Task: estimate the r2SCAN+D3(BJ) result for hexagonal WSi₂ ((10-10)-plane biaxial strain: +2%).
Answer: ΔE vs. the undeformed cell 17.91 meV/atom and average of the two in-plane principal stresses (tension taken as positive) 10.53 GPa

Q: What does hybrid DFT (HSE06) give for MgHfAg₄ (Cmmm) (6 GPa) (remark: without LO-TO splitting)?
A: The highest-frequency Γ mode without LO–TO splitting is 249 cm^-1.